{"compound": "bare Pt(111)", "system": "surface Pt atom (bonded to 9 Pt, and to Mo of the adsorbate; 0.1 Å above the adsorbate-free surface's top heavy atom) beside the adsorbed product of the step MoOCl4 → MoOCl3* + Cl*, coverage 0.94 per nm²", "method": "PBEsol ΔSCF on r2SCAN+rVV10 geometries", "remark": "its lab check passed, but had no case like this; the program warned about the relaxation's electronic state; the product may have lower forms", "binding energy of the Pt 4f7/2 photoemission line (zero at the Fermi level, calibrated using one measured line) [eV]": 71.41, "XPS chemical shift of Pt 4f7/2 from the substrate component [eV]": 0.35}
{"compound": "an O vacancy near the interface of SiO2 on Ge(001)", "system": "5.3 Å into the amorphous SiO2 from interface 2, at a site bonded to 2 Si", "method": "HISS", "remark": "one site in one model; the same calculation in HSE06 missed its lab check", "effective electron correlation energy, U_eff, of the defect in charge state +1 [eV]": -2.33}
{"compound": "monoclinic gallium(III) oxide", "system": "point defect Mo_Ga, on Ga bonded to 4 O at 1.84 Å on average, magnetization 0 μB per cell at charge +3 and 1 μB per cell at charge +2, not the lowest-energy form at charge +2", "method": "HISS", "remark": "this method missed its lab check", "(+3/+2) defect level above the top of the valence band [eV]": 2.11, "(+3/+2) defect level below the bottom of the conduction band [eV]": 3.28}
{"compound": "RhCl₃* + H* → RhCl₂* + HCl* on Al/Rh-terminated RhAl(110) with 11.9 H/nm² precoverage", "system": "A = 1.01 nm²", "method": "rev-vdW-DF2", "remark": "this method missed its lab check on clean surfaces' barriers; the layer rearranges into a higher form than its reference, and a lower one may exist; the clean surface's value is doubtful", "ΔE_a,app (covered − clean), with gas-phase reference states [eV]": 1.45}
{"compound": "reaction Ru(acac)2* → Ru(CH3C(O)CHC(CH2)O)(acac)* + H* on Al/Ru-terminated RuAl(110)", "system": "acac: acetylacetonate", "method": "rev-vdW-DF2", "remark": "this method puts whole depositions too far uphill", "ΔE_rxn (species adsorbed separately) [eV]": -0.04}
{"compound": "Ruddlesden-Popper phase Sr₅Ti₄O₁₃ with 2 Ca substituted for Sr in a cell of 2 formula units", "system": "lowest arrangement found, stress-free, space group Cc, the ideal Ruddlesden-Popper cell's axes a ≤ b", "method": "PBEsol on r2SCAN+rVV10 geometries", "remark": "not checked against measurements", "mean Born dynamical charge of titanium in the a direction [e]": 7.04, "site-averaged b-axis Born effective charge of titanium [e]": 7.04, "mean Born effective charge Z*_cc of Ti [e]": 6.38, "mean Born dynamical charge of oxygen in the a direction [e]": -3.12, "site-averaged b-axis Born effective charge of oxygen [e]": -3.12, "mean Born effective charge Z*_cc of O [e]": -2.98}
{"compound": "amorphous indium-zinc oxide (1:3 In:Zn)", "system": "O atom (neighbours Zn at 1.81 Å (which has 3 O), Zn at 1.88 Å (4 O), Zn at 2.06 Å (4 O), Zn at 2.07 Å (4 O); 2.76 Å from the defect) at an O vacancy (charge +2; the missing O was bonded to 1 In and 3 Zn; nearest metals Zn at 2.4 Å, In at 2.4 Å, Zn at 2.5 Å, Zn at 2.7 Å and Zn at 2.9 Å)", "method": "LAK with a full core hole on r2SCAN geometries", "remark": "such values missed their lab check; a learned potential made the glass", "ΔE_onset (O K-edge XAS, relative to the same atom without the defect) [eV]": -0.89, "shift in the center of gravity of the O K-edge absorption relative to the same atom without the defect [eV]": -0.12}
{"compound": "a single Y adatom on W(110)", "method": "transition-state theory on r2SCAN+rVV10", "remark": "this method missed its lab check on barriers", "site-to-site jump frequency per path along the easiest direction at 25 °C [s⁻¹]": 2.5e+07, "site-to-site jump frequency per path along the easiest direction at 100 °C [s⁻¹]": 2.4e+08, "site-to-site jump frequency per path along the easiest direction at 250 °C [s⁻¹]": 3e+09, "site-to-site jump frequency per path along the easiest direction at 400 °C [s⁻¹]": 1.3e+10}
{"compound": "Zn vacancy near the interface of amorphous Al2O3 on ZnO(11-20)", "system": "2.3 Å from interface 1 on the ZnO side", "method": "HSE06", "remark": "one site in one model; this method missed its lab check", "thermodynamic charge transition level ε(+1/-1) referenced to the ZnO valence band maximum [eV]": 1.24, "thermodynamic charge transition level ε(-1/-2) referenced to the ZnO valence band maximum [eV]": 1.36}
{"compound": "WC", "space_group": "P-6m2", "system": "Be migration by the vacancy mechanism, on C's site, paired with a vacancy of C", "method": "r2SCAN", "beryllium Bader net charge in the minimum-energy state [e]": 1.36, "μ(Be) in the lowest-energy state [Bohr magnetons]": 0, "relaxation volume in the lowest-energy state [Å3]": 2.8, "closest Be-W contact in the lowest-energy structure [Å]": 2.23, "closest Be-C contact in the lowest-energy structure [Å]": 2.83}
{"compound": "O₂* → 2 O* over MeCp-covered Ir(211) at a MeCp density of 1.6 nm⁻²", "system": "A = 1.82 nm²", "method": "harmonic transition-state theory on r2SCAN+rVV10//rev-vdW-DF2", "remark": "the same calculation in rev-vdW-DF2 missed its lab check on clean surfaces' barriers; any barrier to entering the layer is left out; no saddle was found on the path", "common logarithm of the reaction probability per surface collision from the gas phase at 300 °C, layer blocking not included": 0.0}
{"compound": "monoclinic zirconium dioxide", "space_group": "#14", "system": "Mg_Zr-V_O associate, charge state -2, at the O site coordinated by 4 Zr at 2.15–2.27 Å", "method": "r2SCAN", "remark": "the vacancy's electrons may be shared out unevenly", "Q_O (Bader, single atom at r = 3.0 Å from the defect centre) [e]": -1.32, "Q_Zr (Bader, single atom at r = 3.0 Å from the defect centre) [e]": 2.30, "mean QTAIM charge q(O) of 2 atoms 3.1 Å from the centre of the defect [e]": -1.33, "Q_O (Bader, single atom at r = 3.2 Å from the defect centre) [e]": -1.33, "Q_Zr (Bader, single atom at r = 3.3 Å from the defect centre) [e]": 2.65, "Q_O (Bader, single atom at r = 3.4 Å from the defect centre) [e]": -1.38}
{"compound": "a 4-layer stack of GaSe in AbbA BccB CbbC BaaB stacking", "system": "sites lettered from the bottom, anions in capitals", "method": "LDA", "remark": "not checked against measurements; the LDA lacks long-range dispersion", "binding energy per interface between layers [meV/Å²]": 8.85}
{"compound": "Langmuir–Hinshelwood step cyclo[C(CHCH₂)CH(O)CHCHCH](a) + O(a) → cyclo[C(CHCH)CH(O)CHCHCH](a) + OH(a) over Rh(100)", "method": "harmonic transition-state theory on optB88-vdW//rev-vdW-DF2", "remark": "the same calculation in rev-vdW-DF2 missed its lab check on barriers", "log10 of the forward rate constant in s⁻¹ at 200 °C, per site at unit coverages": -1.2, "log10 of the forward rate constant in s⁻¹ at 300 °C, per site at unit coverages": 1.2, "log10 of the forward rate constant in s⁻¹ at 400 °C, per site at unit coverages": 2.8, "log10(k_rev/s⁻¹) at 300 °C, per site at unit coverages": 1.7}
{"compound": "wurtzite aluminum nitride", "system": "point defect Al_N, total magnetic moment 0 μB for q = +4 and 1 μB for q = +3", "method": "r2SCAN", "remark": "the same atoms are lower as another defect; one charge is never the lowest (negative U); an unsure charge correction; this method missed its lab check", "(+4/+3) defect level above the top of the valence band [eV]": 1.90, "(+4/+3) defect level below the bottom of the conduction band [eV]": 3.01}
{"compound": "amorphous In-Ga-Zn oxide (In:Ga:Zn = 3:1:1)", "system": "In atom (bonded to 5 O; 2.90 Å from the defect) at interstitial H (charge -1; as a hydroxyl; nearest metals Zn at 2.6 Å, In at 2.9 Å, In at 2.9 Å, Ga at 3.0 Å and In at 3.1 Å)", "method": "LAK on r2SCAN geometries", "remark": "such values missed their lab check, which had only other elements; a learned potential made the glass; it may ionize in a larger cell; metals trap two of the electrons, and in HSE06 such forms are almost never as stable as charge +1", "quadrupole coupling constant C_Q of ¹¹⁵In [MHz]": 233}
{"compound": "clean hexagonal La₂O₃(0001)", "system": "O atom (in CHO2; bonded to C, and to 2 La of the surface) of reacted HCOOH (split into CHO2 (on La) and H (on O)), θ = 0.83 nm⁻²", "method": "HSE06 ΔSCF on r2SCAN+rVV10 geometries", "remark": "its lab check passed, but had no case like this; other products may be lower; a little less sure, as it converged slowly", "E_B(O 1s) (adsorbate-free surface E_vac = 0, calibrated to one experimental line) [eV]": 536.29}
{"compound": "monoclinic hafnia", "space_group": "#14", "system": "Mg_Hf-Y_Hf associate, lowest-energy structure taken separately for each charge", "method": "DD-r2SCAN", "remark": "the pair may not be bound; not checked against measurements", "lowest principal value of the force dipole tensor at defect charge q = -3, Fermi level at the top of the valence band (positive when it dilates the crystal) [eV]": 7.8, "elastic dipole P_mid (intermediate eigenvalue, positive for outward expansion of the crystal), charge -3, E_F = VBM [eV]": 9.5, "P_max(q = -3, E_F = E_VBM), largest eigenvalue of the elastic dipole tensor (positive = expansion) [eV]": 23.7}
{"compound": "WZ ZnO(0001) between (0001)-oriented hafnium plates with no voltage across them", "system": "8 cation planes thick, hcp Hf strained to fit the film, single domain, at the interface that the polarization points toward", "method": "r2SCAN+rVV10", "remark": "not checked against measurements; an interface reacted; the film reconstructed here", "vertical distance between the outermost film cations and the electrode's surface plane [Å]": 3.13, "rumpling of the electrode's first atomic plane [Å]": 0.00, "Bader charge per unit area of the electrode half nearer the interface [e/nm²]": 12.18, "mean QTAIM charge of the outermost O atoms in the film [e]": -1.36, "maximum height of the film's O atoms above its outermost cation plane [Å]": 2.01}
{"compound": "α-quartz GeO2", "space_group": "P3121", "system": "F on O's site next to Si on Ge's site, charge +1, C1 symmetry, local vibrational mode: the 4th highest of 9, in a phonon gap", "method": "r2SCAN", "remark": "its lab check passed, but had no case like this", "harmonic frequency ω [cm⁻¹]": 668, "wavenumber ν̃ in the harmonic approximation (Si-30 replacing Si-28 on the defect's Si site) [cm⁻¹]": 661, "ω_harm (¹⁶O→¹⁸O, one O at 1.62 Å from defect Si) [cm⁻¹]": 656}
{"compound": "zinc-blende SiGe", "system": "point defect Coᵢ, an ordered alloy, charge 0, spin 3/2, about Td symmetry, nucleus: Si with 4 Ge at 2.40 Å, 9.9 Å from the atom with the most spin, mean of 12 alike", "method": "PBEsol on HSE06 geometries", "remark": "not a gapped ground state in this method; the isotropic part lacks core polarization", "A_iso(²⁹Si) [MHz]": -0.82, "²⁹Si anisotropic hyperfine parameter b (with A∥ = a + 2b) [MHz]": -0.07}
{"compound": "NH₂-containing Si_3≡Si dangling-bond site near the HfO₂/Si(001) interface", "system": "0.7 Å into the silicon from its lower (001) interface with HfO₂ (interface 2)", "method": "HISS", "remark": "one site in one model; shallow levels aren't counted; a lower structure may be missing; the passivant also bonds to other atoms; its depth differs with its charge", "stable charge state throughout the Si band gap [e]": 0.00}
{"compound": "BH₂ adsorbed on Ru(0001) precovered with hexafluoroacetylacetonate at 1.3 per nm²", "system": "1.59 nm² cell, hfac: hexafluoroacetylacetonate", "method": "rev-vdW-DF2", "remark": "this method missed its lab check on clean surfaces", "ΔE_f [BH₃(g)/H₂(g) reference] [eV]": -2.35}
{"compound": "gaseous PtO3", "system": "name: platinum trioxide", "method": "binary-encounter-Bethe (BEB) theory on G0W0 levels//ωB97X-D3(BJ)", "remark": "not checked against measurements", "total ionisation cross section σ_ion for 12 eV electrons [Å²]": 0.0293, "total ionisation cross section σ_ion for 15 eV electrons [Å²]": 0.655, "total ionisation cross section σ_ion for 20 eV electrons [Å²]": 2.40, "total ionisation cross section σ_ion for 30 eV electrons [Å²]": 5.30, "total ionisation cross section σ_ion for 50 eV electrons [Å²]": 8.15, "total ionisation cross section σ_ion for 70 eV electrons [Å²]": 9.11}
{"compound": "antipolar Pbca-ZrO₂ with 12.5% of the host cations replaced by aluminum and 3.12% of the oxygen sites left vacant to compensate", "system": "epitaxially strained to the (111) plane of the polar phase at 0% biaxial strain, in its own lowest-energy orientation, single Zr₂₈Al₄O₆₂ SQS", "method": "r2SCAN", "remark": "not checked against measurements; the polar phase is strongly distorted", "relative energy (polar Pca2_1 film = 0) [meV per formula unit]": 41.6}
{"compound": "the reaction SiH2I2* → SiHI2* + H* on Si-terminated IrSi(011) (axes b < a < c) precovered with 8.9 Cl per nm²", "system": "1.57 nm² cell", "method": "rev-vdW-DF2", "remark": "not checked against measurements; it may split as it lands", "ΔE_rxn (species adsorbed separately) [eV]": -1.20}
{"compound": "zinc-blende boron arsenide", "system": "As_B-C_As associate, charge -1, C3v symmetry, local vibrational mode: the highest of 4, 2-fold degenerate", "method": "r2SCAN", "remark": "the cell may be too small; may depend on the cell's size and k-points", "mode kinetic energy fraction on the defect C": 0.59, "mode KE fraction on one B at 1.64 Å from defect C (max. of 3 values)": 0.13, "kinetic energy fraction of the mode localized on the 2nd largest contributor of the 3 B neighbors at 1.64 Å from the defect C": 0.13, "3rd largest fractional contribution to the mode kinetic energy among the 3 B neighbors 1.64 Å away from the C of the defect": 0.13}
{"compound": "Nd/Al co-doped SrTiO₃ perovskite (1 Nd replacing Sr and 1 Al replacing Ti per 8 f.u.)", "system": "one special quasirandom structure, stress-free geometry, space group P1, pseudocubic a ≤ b ≤ c, mechanically clamped single domain at 0 K", "method": "PBEsol", "remark": "the same calculation in r2SCAN+rVV10 missed its lab check; the cell is polar, so this may be a frozen ferroelectric's response; omits the quantum motion that keeps real SrTiO3 non-polar", "smallest eigenvalue of the static dielectric tensor": 122, "middle principal value of the diagonalised static permittivity tensor": 215, "static relative permittivity ε_r (maximum principal value)": 301}
{"compound": "trigonal intermetallic Ni₂Al₃", "space_group": "#164", "system": "point defect Na_Ni, chemical potentials bounded by the elemental phases or spontaneous vacancy formation, competing compounds not considered", "method": "RPBE on r2SCAN geometries", "remark": "not checked against measurements", "solution energy of Na under Ni-rich conditions, relative to bulk Na [eV]": 4.00, "solution energy of Na under Al-rich conditions, relative to bulk Na [eV]": 2.51}
{"compound": "H₃O⁺-mediated Si–O bond hydrolysis in Si(OSiH₃)(OH)₂–OSiH₃ (SiO₂ cluster model) in aqueous solution", "system": "microsolvated with 1 extra H2O, 1 mol·L⁻¹ etchant, associative (via adduct)", "method": "LC-ωPBE-D3(BJ)/SMD//B3LYP-D4", "remark": "this method missed its lab check; the change with temperature is unreliable; with so few waters the barrier may be far off", "log10 of the per-bond transition state theory rate in s⁻¹ at 80 °C in 1 M etchant": -0.4, "log10 of the per-bond transition state theory rate in s⁻¹ at 160 °C in 1 M etchant": 0.5}
{"compound": "luzonite Ga3AlAs4", "space_group": "P-43m", "system": "H on As's site, an ordered alloy", "method": "r2SCAN", "Q_Bader(H), q = +2 [e]": -0.75, "Q_Bader(H), q = 0 [e]": -0.64, "Q_Bader(H), q = -2 [e]": -0.54}
{"compound": "amorphous In-Zn oxide (In:Zn = 1:2)", "system": "In atom (bonded to 6 O; 3.34 Å from the defect) at an O vacancy with two H 4.1 and 4.2 Å away (charge 0; as two H on metals; the missing O was bonded to 4 In; the metals nearest to the vacant site are In at 2.3 Å, In at 2.6 Å, In at 2.6 Å, In at 2.8 Å and Zn at 3.0 Å)", "method": "LAK on r2SCAN geometries", "remark": "such values missed their lab check, which had only other elements; a learned potential made the glass; the sign means little, as η is near 1", "quadrupole coupling constant C_Q of ¹¹⁵In [MHz]": 199}